DFT results

We ran PBEsol on YSc2InN4 (I-4m2) and found that its effective mass of electrons is 0.27 m_0.